Calculated properties

DFT (r2SCAN) predicts that an O atom (bonded to 1 In, 1 Ga and 2 Zn at 1.86 to 2.20 Å) in amorphous InGaZnO4 (defect-free, quenched sample 6) (remark: such values missed their lab check; a learned potential made the glass) has a nuclear quadrupole coupling constant C_Q of ¹⁷O of -2.88 MHz and an asymmetry parameter of the nuclear quadrupole interaction of 0.80.
LAK on r2SCAN geometries gives an O atom (bonded to 2 In and 1 Ga; to 3 In and 1 Zn without the defect; 2.13 Å from the defect) at an O vacancy (charge +2; the missing O was bonded to 2 In, 1 Ga and 1 Zn; nearest metals Ga at 1.7 Å, Zn at 2.1 Å, In at 2.4 Å, In at 2.5 Å and In at 3.5 Å) in amorphous In-Ga-Zn oxide (In:Ga:Zn = 2:3:1) (remark: such values missed their lab check; a learned potential made the glass; includes a lasting rearrangement of the glass) a nuclear quadrupole coupling constant C_Q of ¹⁷O of 2.63 MHz.
LAK on r2SCAN geometries predicts that an O atom (bonded to 2 In and 1 Ga; 2.74 Å from the defect) at an O vacancy (charge 0; the missing O was bonded to 3 In and 1 Ga; nearest metals In at 1.9 Å, In at 2.2 Å, In at 2.5 Å, Ga at 3.1 Å and Ga at 3.5 Å) in amorphous In-Ga oxide (In:Ga = 3:1) (remark: such values missed their lab check; a learned potential made the glass; it may ionize in a larger cell; includes a lasting rearrangement of the glass) has a nuclear quadrupole coupling constant C_Q of ¹⁷O of 5.15 MHz.
LAK on r2SCAN geometries predicts that an O atom (neighbours In at 2.13 Å (which has 5 O), In at 2.20 Å (6 O), In at 2.22 Å (5 O), In at 2.52 Å (6 O); 2.34 Å from the defect) at an O vacancy (charge +2; the missing O was bonded to 3 In and 1 Zn; nearest metals In at 2.1 Å, Zn at 2.1 Å, In at 2.3 Å, In at 2.7 Å and In at 3.3 Å) in amorphous multicomponent oxide with In, Ga and Zn cations in a mole ratio of 2:1:2 (remark: such values missed their lab check; a learned potential made the glass) has a nuclear quadrupole coupling constant C_Q of ¹⁷O of 3.93 MHz and an asymmetry parameter of the nuclear quadrupole interaction of 0.34.
LAK on r2SCAN geometries gives an O atom (bonded to 1 In and 2 Ga; 3.11 Å from the defect) at an O vacancy (charge 0; the missing O was bonded to 3 In and 1 Ga; nearest metals Ga at 1.8 Å, In at 1.8 Å, In at 2.2 Å, In at 2.5 Å and Ga at 3.3 Å) in In-Ga-O in the amorphous phase (In:Ga at. ratio 1:1) (remark: such values missed their lab check; a learned potential made the glass) a nuclear quadrupole coupling constant C_Q of ¹⁷O of 2.23 MHz.
DFT (r2SCAN) predicts that an O atom (neighbours Zn at 1.98 Å (which has 4 O), Zn at 2.02 Å (5 O), In at 2.14 Å (6 O), In at 2.28 Å (5 O); 2.56 Å from the defect) at interstitial H (charge -1; as H on metal; nearest metals In at 1.8 Å, Zn at 1.9 Å, In at 2.7 Å, Zn at 2.8 Å and Zn at 3.6 Å) in amorphous multicomponent oxide with In, Ga and Zn cations in a mole ratio of 5:1:3 (remark: such values missed their lab check; a learned potential made the glass; usually not the lowest form at this charge) has a nuclear quadrupole coupling constant C_Q of ¹⁷O of 1.70 MHz and an asymmetry parameter of the nuclear quadrupole interaction of 0.24.
HSE06 on r2SCAN geometries predicts that an O atom (bonded to 3 In; 3.72 Å from the defect) at an O vacancy (charge +2; the missing O was bonded to 3 In; nearest metals In at 1.7 Å, In at 2.3 Å, In at 2.4 Å, In at 3.1 Å and In at 3.3 Å) in amorphous multicomponent oxide with In, Ga and Zn cations in a mole ratio of 10:1:1 (remark: such values missed their lab check; a learned potential made the glass; includes a lasting rearrangement of the glass) has a nuclear quadrupole coupling constant C_Q of ¹⁷O of 5.60 MHz.
DFT (r2SCAN) gives an O atom (bonded to 1 In and 2 Ga at 1.85 to 2.24 Å) in amorphous In-Ga-Zn oxide (In:Ga:Zn = 2:1:1) (defect-free, quenched sample 2) (remark: such values missed their lab check; a learned potential made the glass) a nuclear quadrupole coupling constant C_Q of ¹⁷O of 4.56 MHz and an asymmetry parameter of the nuclear quadrupole interaction of 0.63.
DFT (r2SCAN) predicts that an O atom (bonded to 2 In, 1 Ga and 1 Zn; 3.73 Å from the defect) at interstitial H (charge +1; as a hydroxyl; nearest metals Ga at 2.5 Å, In at 2.6 Å, Zn at 2.7 Å, Ga at 2.9 Å and Ga at 3.3 Å) in amorphous multicomponent oxide with In, Ga and Zn cations in a mole ratio of 1:3:2 (remark: such values missed their lab check; a learned potential made the glass; the sign means little, as η is near 1) has a nuclear quadrupole coupling constant C_Q of ¹⁷O of -1.56 MHz and an asymmetry parameter of the nuclear quadrupole interaction of 0.95.
HSE06 on r2SCAN geometries predicts that an O atom (bonded to 2 In and 1 Ga; 2.96 Å from the defect) at interstitial H (charge -1; as H on metal; nearest metals In at 1.8 Å, In at 2.1 Å, Zn at 2.2 Å, Zn at 2.8 Å and Ga at 3.0 Å) in amorphous multicomponent oxide with In, Ga and Zn cations in a mole ratio of 4:1:1 (remark: such values missed their lab check; a learned potential made the glass; the structure isn't a minimum in HSE06; usually not the lowest form at this charge) has a nuclear quadrupole coupling constant C_Q of ¹⁷O of 5.34 MHz.
DFT (r2SCAN) gives an O atom (bonded to 2 Ga and 1 Zn; 2.65 Å from the defect) at interstitial H (charge -1; as a hydroxyl; nearest metals Ga at 2.5 Å, Zn at 2.6 Å, Zn at 2.6 Å, In at 2.6 Å and Zn at 2.7 Å) in amorphous multicomponent oxide with In, Ga and Zn cations in a mole ratio of 1:1:4 (remark: such values missed their lab check; a learned potential made the glass; it may ionize in a larger cell; metals trap two of the electrons, and in HSE06 such forms are almost never as stable as charge +1) a nuclear quadrupole coupling constant C_Q of ¹⁷O of 5.41 MHz and an asymmetry parameter of the nuclear quadrupole interaction of 0.32.
DFT (r2SCAN) gives an O atom (bonded to 4 In; 3.81 Å from the defect) at interstitial H (charge -1; as a hydroxyl; nearest metals In at 2.7 Å, In at 2.8 Å, In at 2.8 Å, In at 2.8 Å and In at 2.9 Å) in In-Zn-O in the amorphous phase (In:Zn at. ratio 5:1) (remark: such values missed their lab check; a learned potential made the glass; metals trap two of the electrons, and in HSE06 such forms are almost never as stable as charge +1; includes a lasting rearrangement of the glass) a nuclear quadrupole coupling constant C_Q of ¹⁷O of -1.98 MHz and an asymmetry parameter of the nuclear quadrupole interaction of 0.78.
DFT (r2SCAN) gives an O atom (bonded to 3 Zn at 1.86 to 1.95 Å) in In-Zn-O in the amorphous phase (In:Zn at. ratio 1:3) (melt-quench model no. 1, without defects) (remark: such values missed their lab check; a learned potential made the glass) a nuclear quadrupole coupling constant C_Q of ¹⁷O of 2.87 MHz and an asymmetry parameter of the nuclear quadrupole interaction of 0.39.
HSE06 on r2SCAN geometries predicts that an O atom (bonded to 1 In and 3 Zn at 1.95 to 2.16 Å) in In-Zn-O in the amorphous phase (In:Zn at. ratio 1:1) (melt-quench model no. 4, without defects) (remark: such values missed their lab check; a learned potential made the glass) has a nuclear quadrupole coupling constant C_Q of ¹⁷O of 3.10 MHz.
r2SCAN with semicore states predicts that an O atom (bonded to 1 In, 1 Ga and 1 Zn at 1.83 to 2.09 Å) in amorphous In-Ga-Zn oxide (In:Ga:Zn = 2:2:1) (defect-free, quenched sample 3) (remark: such values missed their lab check; a learned potential made the glass) has a nuclear quadrupole coupling constant C_Q of ¹⁷O of 5.73 MHz.
DFT (r2SCAN) predicts that an O atom (bonded to 1 In and 2 Ga; 2.46 Å from the defect) at interstitial H (charge -1; as H on metal; nearest metals Ga at 1.5 Å, Ga at 2.6 Å, Ga at 2.9 Å, In at 2.9 Å and In at 3.3 Å) in In-Ga-O in the amorphous phase (In:Ga at. ratio 2:1) (remark: such values missed their lab check; a learned potential made the glass; usually not the lowest form at this charge; includes a lasting rearrangement of the glass) has a nuclear quadrupole coupling constant C_Q of ¹⁷O of 5.82 MHz and an asymmetry parameter of the nuclear quadrupole interaction of 0.27.
LAK on r2SCAN geometries predicts that an O atom (bonded to 1 In and 3 Zn at 1.92 to 2.29 Å) (the lower in coupling of 2 such) in amorphous multicomponent oxide with In, Ga and Zn cations in a mole ratio of 1:1:2 (melt-quench model no. 6, without defects) (remark: such values missed their lab check; a learned potential made the glass; the sign means little, as η is near 1) has a nuclear quadrupole coupling constant C_Q of ¹⁷O of -2.01 MHz.
HSE06 on r2SCAN geometries gives an O atom (bonded to 2 Ga and 1 Zn; 2.96 Å from the defect) at an O vacancy (charge +2; the missing O was bonded to 3 Ga; nearest metals Ga at 2.2 Å, Ga at 2.2 Å, Ga at 2.8 Å, Ga at 3.3 Å and Zn at 3.4 Å) in amorphous Ga-Zn oxide (Ga:Zn = 2:1) (remark: such values missed their lab check; a learned potential made the glass; includes a lasting rearrangement of the glass; the sign means little, as η is near 1) a nuclear quadrupole coupling constant C_Q of ¹⁷O of 4.47 MHz.
DFT (r2SCAN) gives an O atom (bonded to 3 Ga; 2.59 Å from the defect) at an O vacancy (charge 0; the missing O was bonded to 3 Ga; nearest metals Ga at 1.5 Å, Ga at 1.7 Å, Ga at 2.2 Å, Ga at 3.3 Å and Ga at 3.5 Å) in Ga2O3 with an amorphous structure (remark: such values missed their lab check; a learned potential made the glass) a nuclear quadrupole coupling constant C_Q of ¹⁷O of 5.58 MHz and an asymmetry parameter of the nuclear quadrupole interaction of 0.79.
HSE06 on r2SCAN geometries predicts that an O atom (bonded to 4 In; to 3 In without the defect; 2.86 Å from the defect) at interstitial H (charge -1; as H on metal; nearest metals In at 1.9 Å, In at 2.0 Å, In at 2.8 Å, In at 2.8 Å and In at 3.3 Å) in In2O3 with an amorphous structure (remark: such values missed their lab check; a learned potential made the glass; usually not the lowest form at this charge) has a nuclear quadrupole coupling constant C_Q of ¹⁷O of -3.94 MHz.
LAK on r2SCAN geometries gives an O atom (bonded to 2 In and 2 Zn; 3.92 Å from the defect) at an O vacancy (charge 0; the missing O was bonded to 2 In and 2 Zn; nearest metals In at 1.7 Å, Zn at 2.2 Å, In at 2.4 Å, Zn at 2.6 Å and Zn at 3.3 Å) in amorphous In-Zn oxide (In:Zn = 2:1) (remark: such values missed their lab check; a learned potential made the glass) a nuclear quadrupole coupling constant C_Q of ¹⁷O of 2.02 MHz.
LAK on r2SCAN geometries gives an O atom (bonded to 2 In and 2 Zn; 2.70 Å from the defect) at an O vacancy holding one H (charge +1; as H on metal; the missing O was bonded to 2 In and 2 Zn; nearest metals Zn at 1.9 Å, In at 2.0 Å, In at 2.2 Å, Zn at 2.4 Å and Zn at 3.0 Å) in amorphous In-Ga-Zn oxide (In:Ga:Zn = 5:1:6) (remark: such values missed their lab check; a learned potential made the glass; the sign means little, as η is near 1) a nuclear quadrupole coupling constant C_Q of ¹⁷O of 1.69 MHz.
DFT (r2SCAN) predicts that an O atom (bonded to 3 In and 1 Ga; 2.88 Å from the defect) at interstitial H (charge +1; as a hydroxyl; nearest metals In at 2.4 Å, In at 2.8 Å, Zn at 2.8 Å, In at 2.8 Å and In at 2.9 Å) in amorphous multicomponent oxide with In, Ga and Zn cations in a mole ratio of 3:1:1 (remark: such values missed their lab check; a learned potential made the glass; the sign means little, as η is near 1) has a nuclear quadrupole coupling constant C_Q of ¹⁷O of 2.51 MHz and an asymmetry parameter of the nuclear quadrupole interaction of 0.94.
DFT (r2SCAN) gives an O atom (neighbours Ga at 1.87 Å (which has 4 O), Zn at 1.91 Å (3 O), Zn at 2.07 Å (4 O), Zn at 2.10 Å (4 O); 2.84 Å from the defect) at an O vacancy (charge +2; the missing O was bonded to 4 Zn; nearest metals Zn at 1.9 Å, Zn at 2.4 Å, Zn at 2.7 Å, Zn at 2.8 Å and Ga at 3.1 Å) in Ga-Zn-O in the amorphous phase (Ga:Zn at. ratio 1:5) (remark: such values missed their lab check; a learned potential made the glass; includes a lasting rearrangement of the glass) a nuclear quadrupole coupling constant C_Q of ¹⁷O of 2.60 MHz and an asymmetry parameter of the nuclear quadrupole interaction of 0.20.
HSE06 on r2SCAN geometries gives an O atom (bonded to 1 In and 3 Zn at 1.89 to 2.22 Å) in amorphous multicomponent oxide with In, Ga and Zn cations in a mole ratio of 1:3:6 (melt-quench model no. 3, without defects) (remark: such values missed their lab check; a learned potential made the glass) a nuclear quadrupole coupling constant C_Q of ¹⁷O of 1.90 MHz.
LAK on r2SCAN geometries predicts that an O atom (bonded to 2 In and 2 Zn; to 1 In and 3 Zn without the defect; 3.04 Å from the defect) at an O vacancy holding one H (charge +1; as H on metal; the missing O was bonded to 1 In and 2 Zn; nearest metals Zn at 2.0 Å, Zn at 2.2 Å, In at 2.5 Å, Zn at 3.0 Å and In at 3.1 Å) in amorphous multicomponent oxide with In, Ga and Zn cations in a mole ratio of 2:1:3 (remark: such values missed their lab check; a learned potential made the glass) has a nuclear quadrupole coupling constant C_Q of ¹⁷O of -1.59 MHz.